DFT results

Compound, Space group, Functional, Remark, ΔH_mix relative to CaMg2Sb2 (P-3m1) and BaMg2Sb2 (P-3m1) [meV/atom]
barium calcium magnesium antimonide BaCa2Mg6Sb6, P-31m, HSE06, doubtful: it includes the strain energy of another functional's geometry, 15.13